First-principles data

compound	space group	case	functional	mean atomic volume [Å³/atom]
Pb2Si6C7Ge	P3m1	-	GFN1-xTB (tight binding)	14.3
Ti2PdAu	Pmm2	+0.75% uniaxial strain along [001]	GGA-PBEsol	15.7